crystal & space group & theory & remark & result \\
\hline
HfSn$_{2}$SiO$_{6}$ & R3, rhombohedral & r2SCAN+rVV10 & - & volume 15.1 Å³ per atom \\
Hf3C2 & P-3m1 & PBEsol & - & lowest optical phonon at the zone centre (negative if imaginary) 95.82 cm⁻¹ \\
Zn$_{3}$HgBe$_{2}$Te$_{6}$ & P3m1, trigonal & MS0 & doubtful: it includes the strain energy of another functional's geometry & formation energy -0.37 eV per atom \\
SnCs$_{2}$Cl$_{2}$Br$_{2}$ & I4/mmm, tetragonal & LDA & - & formation energy -1.94 eV per atom \\